Calculated properties

Calculations on monoclinic (P21/c) HfO2 with Al on 12.5% of the cation sites and compensating vacancies on 3.12% of the O sites (clamped to the polar phase's (111) plane at +2% biaxial strain, in its own lowest orientation, one quasi-random Hf28Al4O62 cell) with r2SCAN+rVV10 (remark: the monoclinic phase is strongly distorted) yield a mean interatomic distance from Al to its bonded neighbors of 1.854 Å.